Relaxed structures from a DFT study of these cases:
- bis(ethylcyclopentadienyl)ruthenium adsorbed on a full inhibitor layer of octylphosphonic acid (bound by OctPO3H2 + NH2* → PC8H18O3* + NH3; 4.3 per nm²) on amorphous Si3N4 with 4.3 NH2 and 4.3 NH per nm²
- the reaction [C8H17O3P]H* + Ru(EtCp)2 → [C8H17O3P]Ru(EtCp)* + EtCpH (Ru(EtCp)2 = bis(ethylcyclopentadienyl)ruthenium) at a full inhibitor layer of octylphosphonic acid (bound by OctPO3H2 + NH2* → PC8H18O3* + NH3; 4.3 per nm²) on amorphous Si3N4 with 4.3 NH2 and 4.3 NH per nm²
- the reaction N-H* + Ru(EtCp)2 → N-Ru(EtCp)* + EtCpH (Ru(EtCp)2 = bis(ethylcyclopentadienyl)ruthenium) at a full inhibitor layer of octylphosphonic acid (bound by OctPO3H2 + NH2* → PC8H18O3* + NH3; 4.3 per nm²) on amorphous Si3N4 with 4.3 NH2 and 4.3 NH per nm²
- bis(ethylcyclopentadienyl)ruthenium adsorbed on a full inhibitor layer of octylphosphonic acid (bound by OctPO3H2 + NH2* → PC8H18O3* + NH3; 4.3 per nm²), less one molecule per cell, on amorphous Si3N4 with 4.3 NH2 and 4.3 NH per nm²
- the reaction [C8H17O3P]H* + Ru(EtCp)2 → [C8H17O3P]Ru(EtCp)* + EtCpH (Ru(EtCp)2 = bis(ethylcyclopentadienyl)ruthenium) at a full inhibitor layer of octylphosphonic acid (bound by OctPO3H2 + NH2* → PC8H18O3* + NH3; 4.3 per nm²), less one molecule per cell, on amorphous Si3N4 with 4.3 NH2 and 4.3 NH per nm²
- the reaction N-H* + Ru(EtCp)2 → N-Ru(EtCp)* + EtCpH (Ru(EtCp)2 = bis(ethylcyclopentadienyl)ruthenium) at a full inhibitor layer of octylphosphonic acid (bound by OctPO3H2 + NH2* → PC8H18O3* + NH3; 4.3 per nm²), less one molecule per cell, on amorphous Si3N4 with 4.3 NH2 and 4.3 NH per nm²

They can include metastable forms and reference structures, such as a clean host or a free molecule. Learned potentials proposed many of the starting structures, and made any amorphous part.

A slab (C46H110N42O12P4RuSi31), relaxed in r2SCAN+rVV10 with the first 39 atoms held:
246
Lattice="10.7284 0 0 0.5929 10.8538 0 0 0 37.5" pbc="T T F"
H 2.188 4.547 6
H 5.754 2.33 6.18
H 10.494 4.261 6.169
H 3.997 7.335 6.398
H 6.981 8.052 6.418
H 3.483 2.948 6.589
H 6.258 10.457 6.727
H 5.228 4.859 6.786
Si 1.007 4.577 6.898
H 1.956 8.568 7.009
H 10.335 1.802 7.178
N 3.734 6.919 7.282
Si 5.192 1.868 7.478
N 3.711 2.662 7.536
N 8.811 6.255 7.483
H 2.967 10.382 7.474
N 5.474 0.144 7.553
H 8.732 0.884 7.606
H 11.187 8.916 7.608
N 0.959 6.191 7.706
Si 7.428 7.49 7.714
N 8.138 0.096 7.828
Si 4.791 5.75 7.882
Si 2.231 7.385 7.867
N 10.335 8.554 8.019
N 1.193 3.546 8.275
Si 10.277 6.88 8.401
N 3.258 10.443 8.433
Si 10.619 2.415 8.501
N 6.178 6.616 8.522
Si 6.697 0.455 8.707
N 6.376 2.136 8.839
Si 2.889 3.427 8.774
Si 9.291 9.658 8.783
Si 8.696 4.95 8.914
N 7.897 8.588 8.904
N 9.094 3.269 8.985
N 3.942 4.813 9.137
N 2.371 7.853 9.543
Si 2.257 0.791 9.62
N 0.538 1.146 9.559
Si 3.484 9.255 9.628
N 9.801 5.962 9.794
Si 7.484 3.038 9.851
N 7.274 4.748 9.887
N 3.087 2.252 9.988
N 4.978 8.651 10.034
Si 6.636 8.917 10.034
Si 6.416 6.201 10.215
N 7.096 10.529 10.332
N 9.629 10.539 10.309
Si 3.943 5.07 10.834
N 3.381 10.536 10.824
Si 10.491 0.319 10.89
Si 1.984 7.037 11.081
N 7.014 7.596 11.102
N 4.999 6.29 11.211
N 2.304 5.326 11.255
N 7.746 2.501 11.49
Si 10.029 5.755 11.465
Si 8.406 10.332 11.501
Si 3.671 2.455 11.61
Si 4.724 7.931 11.645
N 0.924 9.718 11.595
N 4.674 3.787 11.652
N 0.399 7.064 11.732
N 10.533 4.135 11.862
N 3.024 7.98 12.123
N 4.744 1.244 12.154
N 10.463 1.391 12.27
Si 9.396 2.808 12.333
Si 10.605 8.572 12.314
N 8.949 8.848 12.332
Si 4.378 10.709 12.264
Si 1.461 4.26 12.363
Si 6.433 1.735 12.534
N 2.219 2.709 12.541
N 8.74 6.049 12.541
Si 7.896 7.502 12.543
H 4.803 4.135 12.615
N 5.234 9.272 12.644
Si 2.183 9.39 12.703
N 7.371 0.363 12.864
Si 1.274 1.425 13.188
H 8.545 5.307 13.216
N 2.897 10.84 13.297
H 5.447 9.135 13.629
N 0.881 8.72 13.839
H 7.937 10.793 13.783
N 8.956 3.328 13.895
O 1.503 4.969 13.877
O 6.994 7.562 13.899
O 6.209 2.551 13.954
O 4.057 5.171 14.004
H 1.074 7.85 14.325
H 8.168 2.938 14.39
H 9.723 3.547 14.518
H 0.638 9.454 14.571
O 0.852 1.842 14.725
P 2.816 5.104 14.808
H 2.725 7.398 15.076
H 9.387 7.495 15.12
O 4.083 1.865 15.212
H 9.013 9.221 15.213
P 5.602 1.893 15.314
O 6.254 0.552 15.513
H 3.314 3.116 15.55
P 7.12 7.767 15.494
C 8.841 8.254 15.697
H 6.46 9.948 15.683
O 11.201 10.56 15.723
O 2.754 3.93 15.831
C 2.502 6.58 15.768
O 6.154 8.975 15.756
H 2.943 0.99 15.941
P 0.719 0.902 16.005
H 1.443 6.629 16.049
H 5.704 4.071 16.219
O 6.756 6.554 16.236
O 2.178 0.551 16.427
C 6.076 3.095 16.553
H 7.166 3.176 16.589
H 10.145 2.718 16.711
H 4.439 6.538 16.728
H 3.527 8.879 16.674
C 3.4 6.762 16.993
C 9.378 8.288 17.127
H 10.469 8.37 17.059
C 10.716 1.96 17.259
H 8.798 10.353 17.316
C 3.308 8.196 17.502
H 9.155 7.34 17.628
H 1.912 2.847 17.713
H 9.981 1.355 17.795
H 4.485 2.309 17.782
H 3.101 6.054 17.772
H 2.276 8.419 17.81
C 5.493 2.715 17.921
H 0.285 4.636 17.939
C 8.869 9.465 17.955
C 0.972 2.632 18.223
H 4.189 10.615 18.232
H 5.29 8.303 18.308
H 7.855 9.262 18.319
H 6.088 1.906 18.361
H 4.781 4.67 18.424
H 7.204 5.004 18.448
C 4.265 8.509 18.642
H 10.797 9.998 18.712
C 0.427 3.94 18.779
C 5.402 3.893 18.883
H 1.213 1.938 19.035
C 9.805 9.759 19.121
C 4.15 9.956 19.103
H 10.161 3.789 19.219
H 1.114 6.613 19.178
C 6.727 4.515 19.305
H 8.464 0.907 19.398
H 2.392 4.513 19.433
H 4.073 7.839 19.49
H 3.159 10.116 19.55
H 6.181 10.476 19.563
H 7.41 3.728 19.657
H 9.946 8.851 19.719
H 4.871 3.565 19.785
C 1.36 4.573 19.802
C 8.748 0.044 20.019
H 3.976 1.576 20.03
C 1.025 6.027 20.104
H 5.765 6.269 20.074
H 8.194 6.813 20.07
C 5.224 10.384 20.091
C 6.497 5.528 20.419
H 10.705 6.112 20.413
H 1.779 8.633 20.398
H 10.741 0.7 20.502
H 8.427 10.603 20.547
H 1.337 3.988 20.731
C 4.299 0.847 20.782
H 6.3 1.668 20.917
C 7.741 6.258 20.903
H 2.974 6.469 20.896
H 5.372 9.609 20.853
C 9.803 0.481 21.03
H 9.167 2.529 21.174
H 8.496 5.528 21.229
C 1.924 6.637 21.171
H 6.034 5.015 21.274
H 3.436 0.69 21.439
C 1.679 8.127 21.365
C 5.47 1.402 21.578
H 6.681 7.938 21.711
H 0.64 8.275 21.675
H 10.623 10.501 21.705
H 9.101 8.566 21.801
C 9.395 1.697 21.852
H 1.778 6.111 22.122
C 7.429 7.211 22.051
H 3.655 8.671 22.075
H 5.207 2.291 22.156
H 5.843 0.649 22.28
H 0.675 2.356 22.334
H 8.463 1.478 22.385
C 2.61 8.773 22.381
H 2.401 9.84 22.494
C 8.65 7.947 22.58
H 3.616 3.832 22.706
C 10.466 2.122 22.847
H 4.625 6.319 22.813
H 7.656 3.996 22.927
H 6.957 6.644 22.86
H 9.416 7.245 22.924
H 2.795 1.698 23.442
H 10.162 3.005 23.414
H 2.509 8.302 23.362
H 8.398 8.603 23.417
H 10.675 1.322 23.562
C 3.734 4.424 23.601
C 4.266 5.747 23.654
C 7.432 3.898 23.979
H 6.607 1.822 24.129
H 4.141 1.377 24.531
C 3.064 1.55 24.489
C 6.874 2.748 24.615
H 2.55 0.652 24.835
H 8.061 5.873 24.831
C 3.357 4.03 24.927
Ru 5.513 4.436 24.871
C 7.644 4.889 24.984
C 4.221 6.187 25.01
C 2.68 2.759 25.333
H 1.594 2.909 25.273
H 4.549 7.147 25.378
C 3.663 5.13 25.791
C 6.734 3.016 26.013
C 7.213 4.348 26.234
H 2.901 2.565 26.387
H 5.556 1.348 26.572
H 3.486 5.154 26.856
C 6.263 2.038 27.043
H 7.248 4.859 27.184
H 7.117 1.426 27.36
H 4.774 3.298 27.976
C 5.623 2.678 28.268
H 6.332 3.314 28.8
H 5.274 1.917 28.967

A slab (C46H110N42O12P4RuSi31), relaxed in r2SCAN+rVV10 with the first 39 atoms held:
246
Lattice="10.7284 0 0 0.5929 10.8538 0 0 0 37.5" pbc="T T F"
H 2.188 4.547 6
H 5.754 2.33 6.18
H 10.494 4.261 6.169
H 3.997 7.335 6.398
H 6.981 8.052 6.418
H 3.483 2.948 6.589
H 6.258 10.457 6.727
H 5.228 4.859 6.786
Si 1.007 4.577 6.898
H 1.956 8.568 7.009
H 10.335 1.802 7.178
N 3.734 6.919 7.282
Si 5.192 1.868 7.478
N 3.711 2.662 7.536
N 8.811 6.255 7.483
H 2.967 10.382 7.474
N 5.474 0.144 7.553
H 8.732 0.884 7.606
H 11.187 8.916 7.608
N 0.959 6.191 7.706
Si 7.428 7.49 7.714
N 8.138 0.096 7.828
Si 4.791 5.75 7.882
Si 2.231 7.385 7.867
N 10.335 8.554 8.019
N 1.193 3.546 8.275
Si 10.277 6.88 8.401
N 3.258 10.443 8.433
Si 10.619 2.415 8.501
N 6.178 6.616 8.522
Si 6.697 0.455 8.707
N 6.376 2.136 8.839
Si 2.889 3.427 8.774
Si 9.291 9.658 8.783
Si 8.696 4.95 8.914
N 7.897 8.588 8.904
N 9.094 3.269 8.985
N 3.942 4.813 9.137
N 2.371 7.853 9.543
Si 2.257 0.792 9.62
N 0.538 1.147 9.561
Si 3.484 9.255 9.628
N 9.802 5.963 9.794
Si 7.485 3.038 9.85
N 7.274 4.748 9.886
N 3.087 2.253 9.989
N 4.977 8.651 10.035
Si 6.635 8.916 10.034
Si 6.416 6.201 10.214
N 7.096 10.528 10.331
N 9.631 10.538 10.309
Si 3.942 5.071 10.834
N 3.381 10.536 10.823
Si 10.492 0.32 10.892
Si 1.983 7.037 11.082
N 7.016 7.594 11.101
N 4.998 6.29 11.21
N 2.303 5.327 11.255
N 7.747 2.5 11.488
Si 10.029 5.754 11.465
Si 8.407 10.329 11.499
Si 3.671 2.455 11.611
Si 4.721 7.931 11.646
N 0.924 9.717 11.597
N 4.672 3.789 11.655
N 0.398 7.065 11.735
N 10.533 4.134 11.86
N 3.022 7.98 12.125
N 4.744 1.243 12.152
N 10.465 1.391 12.274
Si 9.397 2.807 12.333
Si 10.603 8.573 12.315
N 8.948 8.846 12.332
Si 4.378 10.708 12.262
Si 1.46 4.26 12.362
Si 6.435 1.731 12.529
N 2.22 2.709 12.543
N 8.74 6.048 12.542
Si 7.896 7.5 12.543
H 4.803 4.138 12.617
N 5.234 9.271 12.644
Si 2.182 9.39 12.705
N 7.375 0.361 12.861
Si 1.276 1.424 13.192
H 8.548 5.306 13.218
N 2.899 10.84 13.297
H 5.434 9.131 13.632
N 0.875 8.727 13.843
H 7.925 10.786 13.777
N 8.955 3.326 13.895
O 1.498 4.969 13.875
O 6.993 7.559 13.898
O 6.211 2.541 13.951
O 4.048 5.207 14.005
H 1.064 7.857 14.332
H 8.157 2.945 14.38
H 9.718 3.531 14.526
H 0.633 9.46 14.573
O 0.865 1.839 14.732
P 2.808 5.117 14.808
H 2.667 7.414 15.124
O 4.091 1.878 15.229
H 9.374 7.516 15.172
H 8.972 9.237 15.206
P 5.611 1.873 15.31
O 6.232 0.514 15.481
H 3.327 3.127 15.547
P 7.098 7.759 15.494
C 8.806 8.283 15.717
O 6.105 8.948 15.75
H 6.411 9.919 15.673
O 2.759 3.936 15.824
C 2.455 6.572 15.789
O 11.217 10.569 15.755
H 2.977 0.992 15.943
P 0.75 0.904 16.019
H 1.389 6.583 16.053
H 5.828 4.045 16.185
O 6.748 6.537 16.228
O 2.213 0.53 16.415
C 6.147 3.056 16.536
H 7.242 3.073 16.549
H 4.379 6.72 16.744
H 10.29 2.799 16.762
C 3.323 6.749 17.034
H 2.896 8.86 16.969
H 10.41 8.425 17.106
C 9.318 8.369 17.155
H 8.801 10.456 17.248
C 10.796 1.983 17.29
H 1.974 2.893 17.73
H 3.156 5.913 17.719
H 9.063 7.45 17.693
C 3.008 8.074 17.724
H 10.018 1.417 17.808
H 4.55 2.386 17.831
C 5.575 2.761 17.929
C 8.822 9.592 17.922
H 5.023 8.637 18.147
H 2.038 8.003 18.237
C 1.093 2.55 18.276
H 7.56 4.648 18.29
H 4.991 4.784 18.269
H 7.788 9.438 18.257
H 6.15 1.959 18.406
H 10.904 4.488 18.391
C 4.086 8.512 18.703
H 10.728 10.138 18.727
H 3.418 10.551 18.674
C 5.554 4.01 18.801
H 1.432 1.752 18.944
H 6.563 6.682 18.974
C 0.545 3.719 19.084
C 9.725 9.904 19.109
C 6.917 4.582 19.175
H 8.346 1.045 19.34
H 2.487 4.584 19.377
H 4.275 7.723 19.441
C 3.745 9.814 19.416
H 5.748 10.575 19.5
H 10.406 3.405 19.679
H 4.995 3.799 19.722
H 9.847 9.006 19.728
C 6.763 5.972 19.784
H 7.417 3.906 19.884
C 8.633 0.197 19.979
C 1.607 4.338 19.985
H 0.72 6.294 19.97
H 8.851 6.494 20.014
H 2.893 9.655 20.092
C 4.921 10.378 20.196
H 3.631 1.557 20.268
H 5.868 5.98 20.42
H 10.551 1.036 20.47
H 7.605 8.568 20.451
H 8.308 10.746 20.494
C 7.938 6.451 20.623
H 1.951 3.594 20.715
C 1.134 5.592 20.708
H 3.058 6.541 20.805
H 5.298 9.622 20.898
C 9.661 0.672 20.999
C 4.009 0.798 20.964
H 6.01 1.629 21.006
C 7.664 7.816 21.245
H 8.696 2.571 21.312
H 0.303 5.341 21.38
H 8.136 5.724 21.421
H 1.324 8.232 21.425
C 2.237 6.292 21.491
H 10.592 10.675 21.604
H 3.193 0.599 21.671
C 5.22 1.34 21.707
H 6.672 7.794 21.708
C 9.14 1.771 21.919
H 9.698 8.243 21.87
H 6.022 4.131 21.965
H 0.295 2.794 22.2
H 2.665 5.606 22.233
C 1.756 7.563 22.18
H 4.974 2.211 22.317
C 8.69 8.226 22.289
H 3.678 8.567 22.28
H 5.641 0.578 22.372
H 8.323 1.37 22.529
H 4.993 6.509 22.689
H 8.481 9.219 22.695
C 10.228 2.356 22.809
C 6.132 4.601 22.929
H 0.936 7.312 22.863
C 2.85 8.297 22.944
H 2.558 3.192 23.037
H 8.691 7.517 23.122
C 5.595 5.865 23.311
H 10.684 1.588 23.439
H 2.475 9.219 23.393
H 9.844 3.143 23.462
H 3.255 7.672 23.745
C 6.848 4.075 24.047
H 7.371 3.13 24.074
C 2.883 3.343 24.055
H 4.062 1.491 24.473
Ru 4.755 4.323 24.6
H 2.007 5.335 24.589
C 5.986 6.122 24.66
C 3.68 2.438 24.821
C 2.593 4.475 24.875
C 6.767 5.014 25.126
H 5.732 7.002 25.231
H 6.362 1.759 26.137
C 3.893 3.002 26.12
C 3.217 4.265 26.144
H 5.173 0.476 26.345
H 8.504 5.178 26.33
C 7.452 4.887 26.451
H 7.464 3.834 26.744
C 5.647 1.326 26.839
H 3.182 4.941 26.986
C 4.616 2.364 27.265
H 6.909 6.795 27.337
C 6.822 5.728 27.554
H 6.196 0.944 27.701
H 5.761 5.495 27.657
H 3.88 1.891 27.927
H 5.097 3.146 27.86
H 7.312 5.546 28.511

A slab (C46H110N42O12P4RuSi31), relaxed in r2SCAN+rVV10 with the first 39 atoms held:
246
Lattice="10.7284 0 0 0.5929 10.8538 0 0 0 37.5" pbc="T T F"
H 2.188 4.547 6
H 5.754 2.33 6.18
H 10.494 4.261 6.169
H 3.997 7.335 6.398
H 6.981 8.052 6.418
H 3.483 2.948 6.589
H 6.258 10.457 6.727
H 5.228 4.859 6.786
Si 1.007 4.577 6.898
H 1.956 8.568 7.009
H 10.335 1.802 7.178
N 3.734 6.919 7.282
Si 5.192 1.868 7.478
N 3.711 2.662 7.536
N 8.811 6.255 7.483
H 2.967 10.382 7.474
N 5.474 0.144 7.553
H 8.732 0.884 7.606
H 11.187 8.916 7.608
N 0.959 6.191 7.706
Si 7.428 7.49 7.714
N 8.138 0.096 7.828
Si 4.791 5.75 7.882
Si 2.231 7.385 7.867
N 10.335 8.554 8.019
N 1.193 3.546 8.275
Si 10.277 6.88 8.401
N 3.258 10.443 8.433
Si 10.619 2.415 8.501
N 6.178 6.616 8.522
Si 6.697 0.455 8.707
N 6.376 2.136 8.839
Si 2.889 3.427 8.774
Si 9.291 9.658 8.783
Si 8.696 4.95 8.914
N 7.897 8.588 8.904
N 9.094 3.269 8.985
N 3.942 4.813 9.137
N 2.371 7.853 9.543
Si 2.257 0.792 9.62
N 0.538 1.147 9.561
Si 3.483 9.255 9.628
N 9.802 5.962 9.795
Si 7.484 3.038 9.851
N 7.274 4.748 9.886
N 3.085 2.254 9.99
N 4.977 8.651 10.032
Si 6.634 8.917 10.032
Si 6.416 6.201 10.214
N 7.096 10.528 10.33
N 9.632 10.538 10.307
Si 3.942 5.071 10.834
N 3.38 10.536 10.823
Si 10.491 0.321 10.892
Si 1.984 7.038 11.083
N 7.013 7.596 11.1
N 4.998 6.29 11.209
N 2.305 5.329 11.26
N 7.747 2.502 11.489
Si 10.03 5.756 11.467
Si 8.408 10.327 11.497
Si 3.67 2.457 11.612
Si 4.723 7.931 11.643
N 0.923 9.719 11.6
N 4.672 3.791 11.658
N 0.399 7.065 11.735
N 10.537 4.139 11.871
N 3.025 7.982 12.124
N 4.745 1.244 12.15
N 10.466 1.395 12.271
Si 9.397 2.81 12.336
Si 10.604 8.572 12.318
N 8.948 8.844 12.331
Si 4.378 10.71 12.262
Si 1.465 4.267 12.375
Si 6.437 1.727 12.527
N 2.221 2.713 12.547
N 8.738 6.048 12.542
Si 7.892 7.5 12.542
H 4.8 4.141 12.621
N 5.235 9.274 12.64
Si 2.184 9.391 12.705
N 7.381 0.36 12.858
Si 1.276 1.427 13.19
H 8.545 5.304 13.216
N 2.898 10.841 13.297
H 5.448 9.131 13.623
N 0.882 8.719 13.843
H 7.901 10.772 13.766
N 8.946 3.331 13.894
O 1.513 4.979 13.888
O 6.979 7.564 13.894
O 6.208 2.521 13.961
O 4.062 5.206 14.02
H 1.076 7.846 14.326
H 8.137 2.967 14.374
H 9.7 3.551 14.53
H 0.64 9.451 14.577
O 0.856 1.841 14.728
P 2.824 5.121 14.825
H 2.709 7.422 15.146
H 9.385 7.483 15.093
O 4.07 1.878 15.217
H 8.963 9.197 15.196
P 5.59 1.822 15.294
O 6.161 0.437 15.417
P 7.118 7.689 15.496
H 3.33 3.126 15.556
C 8.827 8.224 15.682
H 6.391 9.824 15.704
O 11.217 10.559 15.739
O 2.769 3.941 15.84
C 2.48 6.581 15.809
O 6.124 8.853 15.844
H 2.968 1 15.924
P 0.743 0.898 16.008
H 1.41 6.606 16.057
O 6.801 6.436 16.19
H 5.842 3.948 16.262
O 2.207 0.538 16.406
C 6.154 2.941 16.566
H 7.248 2.946 16.58
H 10.254 2.77 16.751
H 4.388 6.667 16.817
H 3.103 8.89 16.924
H 10.479 8.357 17.008
C 3.326 6.756 17.074
C 9.391 8.27 17.099
C 10.77 1.961 17.279
H 8.82 10.337 17.302
H 9.184 7.323 17.61
C 3.055 8.121 17.704
H 9.996 1.38 17.788
H 4.578 2.135 17.818
H 1.944 2.871 17.751
H 3.096 5.953 17.783
C 5.573 2.58 17.942
C 8.902 9.448 17.939
H 2.026 8.149 18.093
C 1.046 2.541 18.278
H 4.819 4.54 18.316
H 10.924 4.506 18.311
H 7.344 4.708 18.319
H 7.897 9.249 18.33
H 6.194 1.811 18.417
H 5.047 8.495 18.385
H 10.853 9.974 18.636
H 3.591 10.594 18.556
C 5.446 3.806 18.836
C 4.034 8.508 18.806
H 1.362 1.756 18.972
C 0.472 3.729 19.038
C 9.876 9.727 19.076
C 6.76 4.476 19.217
H 6.005 6.472 19.295
C 3.747 9.892 19.382
H 8.618 0.892 19.46
H 10.27 3.446 19.548
H 2.438 4.425 19.557
H 4.021 7.76 19.609
H 10.038 8.804 19.648
H 0.882 6.358 19.732
H 5.784 10.497 19.682
H 4.911 3.535 19.753
H 7.363 3.789 19.829
H 8.461 6.64 19.835
H 2.805 9.869 19.947
C 1.458 4.316 20.041
C 6.489 5.766 19.979
C 9.461 10.838 20.029
H 3.68 1.626 20.077
C 4.861 10.423 20.273
H 0.145 0.598 20.506
C 1.021 5.671 20.579
C 7.708 6.424 20.605
H 7.044 8.465 20.606
H 8.541 10.553 20.554
H 5.761 5.563 20.778
C 3.956 0.931 20.879
H 1.608 3.612 20.87
C 9.961 0.305 21.042
H 6.013 1.605 21.044
H 1.541 8.309 21.016
H 10.765 5.581 21.058
H 3.016 6.278 21.111
H 5.074 9.71 21.079
H 8.175 5.72 21.302
C 7.336 7.707 21.34
H 3.073 0.847 21.525
H 9.34 2.314 21.498
C 2.012 6.292 21.557
H 10.814 10.244 21.591
C 5.123 1.502 21.673
H 9.358 8.418 21.665
H 6.441 7.513 21.944
C 1.647 7.721 21.935
C 9.591 1.393 22.038
H 4.892 2.486 22.086
C 8.443 8.246 22.234
H 7.065 3.7 22.396
H 0.661 7.725 22.413
H 3.658 8.384 22.402
H 5.388 0.843 22.506
H 0.895 1.981 22.524
H 2.071 5.673 22.462
H 8.68 1.105 22.574
H 8.164 9.197 22.699
C 2.662 8.386 22.854
C 10.706 1.673 23.036
H 8.675 7.539 23.036
H 9.115 5.287 23.139
H 2.394 9.425 23.062
C 7.538 3.715 23.367
H 0.213 0.776 23.618
H 4.569 6.07 23.632
H 10.428 2.463 23.735
C 8.623 4.555 23.76
H 2.735 7.861 23.81
H 2.985 4.236 23.863
H 4.202 3.014 24.225
H 6.567 7.772 24.235
H 10.952 6.149 24.382
H 6.449 2.115 24.495
C 7.213 2.877 24.476
C 3.345 3.551 24.633
C 5.091 6.121 24.576
H 2.549 2.831 24.831
C 6.155 7.021 24.891
Ru 6.889 4.963 25.037
C 8.97 4.255 25.115
C 10.571 6.197 25.405
H 9.739 6.906 25.418
C 8.09 3.214 25.552
C 4.832 5.305 25.724
H 0.23 4.125 25.83
C 3.739 4.296 25.902
C 10.116 4.826 25.892
H 0.642 6.591 26.034
C 6.565 6.767 26.234
H 2.859 4.813 26.306
H 8.104 2.751 26.528
H 4.048 3.581 26.671
C 5.752 5.71 26.744
H 7.339 7.292 26.774
H 9.838 4.874 26.949
H 5.804 5.289 27.737

A slab (C32H92N42O12P4Si31), relaxed in r2SCAN+rVV10 with the first 39 atoms held:
213
Lattice="10.7284 0 0 0.5929 10.8538 0 0 0 32.5" pbc="T T F"
H 2.188 4.547 6
H 5.754 2.33 6.18
H 10.494 4.261 6.169
H 3.997 7.335 6.398
H 6.981 8.052 6.418
H 3.483 2.948 6.589
H 6.258 10.457 6.727
H 5.228 4.859 6.786
Si 1.007 4.577 6.898
H 1.956 8.568 7.009
H 10.335 1.802 7.179
N 3.734 6.919 7.282
Si 5.192 1.868 7.478
N 3.711 2.662 7.536
N 8.811 6.255 7.483
H 2.967 10.382 7.474
N 5.474 0.144 7.553
H 8.732 0.884 7.606
H 11.187 8.916 7.608
N 0.959 6.191 7.706
Si 7.428 7.49 7.714
N 8.138 0.096 7.828
Si 4.791 5.75 7.882
Si 2.231 7.385 7.867
N 10.335 8.554 8.019
N 1.193 3.546 8.275
Si 10.277 6.88 8.401
N 3.258 10.443 8.433
Si 10.619 2.415 8.501
N 6.178 6.616 8.522
Si 6.697 0.455 8.707
N 6.376 2.136 8.839
Si 2.889 3.427 8.774
Si 9.291 9.658 8.783
Si 8.696 4.95 8.914
N 7.897 8.588 8.904
N 9.094 3.269 8.985
N 3.942 4.813 9.137
N 2.371 7.853 9.543
Si 2.257 0.792 9.619
N 0.537 1.145 9.558
Si 3.485 9.255 9.627
N 9.802 5.962 9.794
Si 7.484 3.038 9.851
N 7.274 4.748 9.886
N 3.085 2.254 9.99
N 4.978 8.649 10.033
Si 6.636 8.917 10.034
Si 6.416 6.201 10.214
N 7.097 10.529 10.332
N 9.63 10.536 10.309
Si 3.943 5.071 10.834
N 3.381 10.535 10.821
Si 10.492 0.318 10.89
Si 1.984 7.038 11.082
N 7.016 7.595 11.102
N 4.999 6.29 11.211
N 2.305 5.328 11.258
N 7.747 2.5 11.488
Si 10.03 5.754 11.466
Si 8.406 10.329 11.502
Si 3.67 2.457 11.611
Si 4.724 7.931 11.645
N 0.924 9.718 11.599
N 4.672 3.789 11.655
N 0.399 7.064 11.734
N 10.535 4.136 11.866
N 3.025 7.981 12.125
N 4.743 1.244 12.152
N 10.467 1.392 12.269
Si 9.398 2.807 12.333
Si 10.605 8.571 12.317
N 8.95 8.846 12.334
Si 4.379 10.708 12.259
Si 1.462 4.264 12.37
Si 6.433 1.733 12.529
N 2.221 2.713 12.547
N 8.74 6.048 12.541
Si 7.896 7.5 12.544
H 4.802 4.137 12.619
N 5.234 9.272 12.643
Si 2.185 9.39 12.706
N 7.37 0.361 12.863
Si 1.277 1.424 13.186
H 8.549 5.307 13.22
N 2.9 10.841 13.291
H 5.444 9.136 13.629
N 0.883 8.72 13.844
H 7.94 10.797 13.785
O 6.205 2.55 13.946
N 8.957 3.318 13.898
O 1.503 4.978 13.882
O 6.993 7.557 13.9
O 4.055 5.182 14.021
H 1.075 7.848 14.328
H 8.165 2.924 14.381
H 9.72 3.518 14.531
H 0.63 9.45 14.576
O 0.86 1.827 14.728
P 2.813 5.103 14.822
H 9.384 7.513 15.115
H 2.704 7.403 15.154
H 9.004 9.237 15.207
O 4.102 1.87 15.255
P 5.623 1.898 15.32
O 6.273 0.555 15.513
P 7.118 7.774 15.494
H 3.32 3.109 15.558
C 8.837 8.27 15.692
O 6.149 8.982 15.746
H 6.462 9.953 15.679
O 11.164 10.568 15.732
O 2.743 3.916 15.828
C 2.492 6.557 15.816
H 2.963 0.923 15.921
P 0.74 0.87 15.997
H 1.433 6.588 16.102
H 5.799 4.095 16.159
O 6.759 6.567 16.246
O 2.197 0.428 16.343
C 6.15 3.119 16.516
H 7.244 3.163 16.508
H 4.439 6.59 16.745
H 10.418 2.821 16.808
H 3.225 8.842 16.901
C 3.392 6.706 17.046
C 9.376 8.305 17.12
H 10.466 8.388 17.051
C 0.138 1.953 17.303
H 8.777 10.365 17.312
H 9.152 7.357 17.62
H 2.128 2.667 17.711
C 3.19 8.077 17.686
H 10.057 1.43 17.82
H 3.17 5.907 17.761
H 4.56 2.544 17.851
C 5.617 2.825 17.921
C 8.867 9.479 17.952
H 2.182 8.138 18.122
H 6.138 1.957 18.341
C 1.23 2.406 18.273
H 7.696 4.722 18.254
H 5.222 8.413 18.265
H 7.86 9.267 18.332
H 0.54 4.429 18.422
H 5.201 4.87 18.409
H 3.788 10.524 18.505
C 4.233 8.439 18.737
H 10.789 10.071 18.678
H 1.508 1.57 18.923
C 5.738 4.025 18.854
C 0.834 3.618 19.103
C 9.816 9.789 19.103
C 7.159 4.471 19.175
H 2.884 4.185 19.338
C 3.979 9.823 19.326
H 8.36 0.881 19.424
H 6.722 6.536 19.54
H 4.249 7.687 19.537
H 6.015 10.469 19.551
H 10.682 3.4 19.719
H 7.703 3.645 19.654
H 10 8.88 19.686
H 5.227 3.789 19.794
H 9.223 6.241 19.855
H 3.056 9.803 19.923
C 8.731 0.041 20.028
H 3.895 1.559 19.997
C 1.994 4.083 19.972
H 1.517 6.178 19.959
C 7.145 5.688 20.093
C 5.118 10.369 20.176
H 10.65 0.931 20.401
H 8.459 10.538 20.599
H 2.241 3.3 20.701
C 1.76 5.4 20.696
C 8.5 6.079 20.665
C 4.189 0.867 20.796
H 3.856 5.835 20.842
H 6.459 5.496 20.928
H 8.096 8.174 20.908
C 9.801 0.553 20.984
H 6.205 1.649 20.954
H 5.377 9.657 20.97
H 8.849 2.45 21.307
H 8.897 5.248 21.264
H 2.596 7.944 21.347
H 3.307 0.755 21.438
H 0.885 5.319 21.353
C 2.978 5.837 21.501
C 8.417 7.331 21.532
H 10.542 7.789 21.52
C 5.336 1.47 21.593
H 10.786 10.572 21.579
C 9.305 1.656 21.911
H 5.057 2.425 22.047
C 2.837 7.216 22.134
H 0.483 2.656 22.154
H 4.959 7.641 22.189
C 9.724 7.668 22.235
H 3.188 5.094 22.283
H 7.627 7.194 22.28
H 5.652 0.799 22.396
H 8.501 1.264 22.544
C 10.41 2.247 22.775
H 1.986 7.221 22.823
H 9.647 8.593 22.811
H 10.011 6.87 22.924
C 4.1 7.649 22.865
H 4.007 8.656 23.276
H 0.125 1.485 23.422
H 10.039 3.052 23.413
H 4.325 6.97 23.693
